Calculated properties

formula	functional	energy relative to the starting structure [eV]
HfO2: polar orthorhombic HfO2 with 1 Al added, and 1 Hf and 2 O removed, in charge state +1, structure b28b29	PBEsol	0.02
Si: silicon with 1 As and 1 B added, and 3 Si removed, structure e0d83f	PBEsol	-0.27
MoS2: monolayer MoS2 with 1 C and 1 H added, and 3 S removed, structure a380be	PBEsol	0.87
MgO: MgO with 2 B, 1 C and 2 O added, and 2 Mg removed, structure 9f3be7	PBEsol	0.99
TiN: the TiN(001) surface with 1 Cl, 1 O and 1 H added, and 1 Ti removed, structure cb89a4	DFT-r2SCAN	-1.14
Cu: the Cu(111) surface with 3 O and 3 H added, structure 75ffc4	DFT-r2SCAN	-0.12
SiO2: α-quartz with 2 F and 2 H added, and 1 O removed, in charge state +2, structure 6d2d38	PBEsol	-1.20
SiC: 4H-SiC with 4 C added and 1 Si removed, in charge state −2, structure ee6731	PBEsol	0.16
AlN: AlN with 1 O and 2 Si added, and 2 Al removed, in charge state −2, structure 1dd866	DFT-r2SCAN	-2.60
Al2O3: the α-Al2O3(0001) surface with 1 O and 3 H added, structure f0bbce	PBEsol	-0.54
ZrO2: monoclinic ZrO2 with 2 Al and 1 Cl added, and 2 Zr removed, in charge state −1, structure 89063f	PBEsol	-0.42
Ru: the Ru(0001) surface with 4 Cl added, structure c6bb0e	DFT-r2SCAN	-2.95